First-principles data

- ErTaO₄ (erbium tantalate) [I4̄m2, #119], (100) surface plane, 8.0 Å slab: GGA-PBEsol calculated bandgap energy 0.7 eV